[r2SCAN] TiK2TeO6 (space group No. 225): enthalpy of formation = -2.09 eV per atom
[SCAN+rVV10] cesium tellurate (space group No. 139): enthalpy of formation = -1.57 eV per atom
[HSE06] Ta2Nb3 (space group Fmmm): enthalpy of formation = 0.00 eV per atom
[r2SCAN] BiBa2I (space group No. 166): enthalpy of formation = -1.65 eV per atom